DFT results

A surface Al atom (bonded to 3 N, and to Cl of the adsorbate; 1.7 Å below the adsorbate-free surface's top heavy atom) beside reacted SiMe3Cl (split into C3H9Si (on F) and Cl (on Al)) on AlN(0001) with 0.75 F per top-layer Al atom (at a coverage of 1.00/nm²) was studied in r2SCAN ΔSCF on r2SCAN+rVV10 geometries (remark: its lab check passed, but had no case like this; the slab has an unscreened polarization field; the slab's own field lowers the top's lines by roughly 0.55 eV against the substrate's; its calibration, in a metal, may not carry over; other products may be lower), where its BE(Al 2p3/2) relative to E_vac of the surface prior to adsorption (single-line experimental calibration) equals 79.95 eV.